Calculated properties

Within a thermal average over PBEsol's bands (fitted to HSE06's), HoLiS₂ in No. 227 is found to have an electrons' conductivity mass on HSE06's bands of 0.460 mₑ.
LiAsO₃ in No. 161 (carriers: electrons) was studied in a thermal average over PBEsol's bands (fitted to HSE06's), where its electrons' conductivity mass on HSE06's bands equals 0.619 mₑ.
rutile GeO₂ in No. 136 (carriers: electrons) was studied in a thermal average over PBEsol's bands (fitted to HSE06's), where its electrons' conductivity mass on HSE06's bands equals 0.280 mₑ.
GaIn₃O₆ in No. 146 (carriers: electrons) was studied in a thermal average over PBEsol's bands (fitted to HSE06's), where its electrons' conductivity mass on HSE06's bands equals 0.223 mₑ.
Within a thermal average over PBEsol's bands (fitted to HSE06's), SiSeS in No. 59 (carriers: electrons) is found to have an electrons' conductivity mass on HSE06's bands of 0.369 mₑ.
GaZn₂AsS₂ in No. 36 (carriers: electrons) was studied in a thermal average over PBEsol's bands (fitted to HSE06's), where its electrons' conductivity mass on HSE06's bands equals 0.163 mₑ.